DFT results

## NbMo3S4Se4, two-dimensional crystal
r2SCAN results
N(E) within ~0.4 eV of E_F: 0.304 states/eV per atom

## Hf4Ni3P8 [P-4m2], Se substituting for P (site 3 of 4), 12.5% Se
optB88-vdW results
N(E) within ~0.4 eV of E_F: 0.392 states/eV per atom

## BaScV2O8 [P-3m1], neutral native Ba interstitial, 36-atom supercell
r2SCAN+rVV10 results
N(E) within ~0.4 eV of E_F: 0.469 states/eV per atom
spin polarization around the Fermi energy: -18.17 %
net spin magnetisation per cell: 0.954 μB
largest on-site spin moment: 0.107 μB

## Ta6Ru7 [R-3m], neutral Ta vacancy (16-fold site), 52-atom cell
r2SCAN+SOC results
N(E) within ~0.4 eV of E_F: 1.042 states/eV per atom

## In2GeSTe2 [P3m1], neutral Te-on-S antisite, 24-atom cell
PBEsol results
N(E) within ~0.4 eV of E_F: 0.403 states/eV per atom

## Nb3WCN3 [P3m1]
SOGGA results
N(E) within ~0.4 eV of E_F: 0.182 states/eV per atom

## Au2CuZn4 [R-3m], neutral Cu monovacancy, 28-atom supercell
HISS results
remark: doubtful
N(E) within ~0.4 eV of E_F: 0.205 states/eV per atom

## BaAl2Si2 [I4/mmm], neutral Si monovacancy, 25-atom supercell
LDA results
N(E) within ~0.4 eV of E_F: 0.333 states/eV per atom

## Pd2Au5Ag [Pbam], Cd-for-Au substitution (site 1 of 3), 1 out of 20
HSE06 results
N(E) within ~0.4 eV of E_F: 0.230 states/eV per atom

## La8Ge5As [I-4], neutral C interstitial, 28-atom cell
r2SCAN results
N(E) within ~0.4 eV of E_F: 0.549 states/eV per atom

## LaPtPdIn [P-6m2], Ag substituting for Pt, 1 in 8
MS1 results
N(E) within ~0.4 eV of E_F: 0.495 states/eV per atom

## PtPdSi [Pm], Cu-for-Pt substitution (site 1 of 3), 1 out of 12
HSEsol results
N(E) within ~0.4 eV of E_F: 0.141 states/eV per atom

## MgPd4Sb [C2/m], neutral Mg vacancy, 36-atom cell
HSE06 results
N(E) within ~0.4 eV of E_F: 0.309 states/eV per atom

## Sn3Ge4C [P3m1]
r2SCAN results
N(E) within ~0.4 eV of E_F: 0.127 states/eV per atom

## Y2Cr2CSi2 [C2/m], Sb-for-Si substitution, 1 out of 8
r2SCAN results
N(E) within ~0.4 eV of E_F: 0.516 states/eV per atom

## W3VS7Se [P3m1]
HSE06+D3(BJ) results
N(E) within ~0.4 eV of E_F: 0.058 states/eV per atom
spin polarization around the Fermi energy: 11.63 %
largest on-site spin moment: 1.113 μB

## TiAl3 [I4/mmm], Bi-for-Ti substitution (site 2 of 2), x_Bi = 12.5%
HSE06 results
N(E) within ~0.4 eV of E_F: 0.297 states/eV per atom

## epsilon carbide (Fe3C)
r2SCAN results
N(E) within ~0.4 eV of E_F: 0.641 states/eV per atom
spin polarization around the Fermi energy: -51.07 %
largest on-site spin moment: 2.410 μB

## Ni7RhPd2 [C2]
r2SCAN results
N(E) within ~0.4 eV of E_F: 1.093 states/eV per atom
spin polarization around the Fermi energy: -71.54 %
largest on-site spin moment: 0.907 μB
mixing energy relative to Rh4Pd and Ni4Pd in the Immm structure: -9.365 meV per atom

## WTiSn2S8 [C2/m], neutral S interstitial, 24-atom cell
v2-sregTM results
remark: doubtful: the cell's symmetry or starting geometry may have kept it from a lower structure
N(E) within ~0.4 eV of E_F: 0.398 states/eV per atom

## Hf2ZrIrAu2Al3 [Amm2]
r2SCAN+SOC results
N(E) within ~0.4 eV of E_F: 0.475 states/eV per atom

## Mo3Se3I [R-3], neutral antisite I on the Mo sublattice, 28-atom supercell
optB88-vdW results
N(E) within ~0.4 eV of E_F: 0.415 states/eV per atom

## NaSrTa2O6 [Cmmm]
HSE03+SOC results
N(E) within ~0.4 eV of E_F: 0.160 states/eV per atom

## Fe4Rh4Ni5 [P-1], neutral antisite Ni on the Rh sublattice, 26-atom supercell
HSE06 results
N(E) within ~0.4 eV of E_F: 0.310 states/eV per atom
spin polarization around the Fermi energy: -33.90 %
net spin magnetisation per cell: 41.93 μB
largest on-site spin moment: 3.526 μB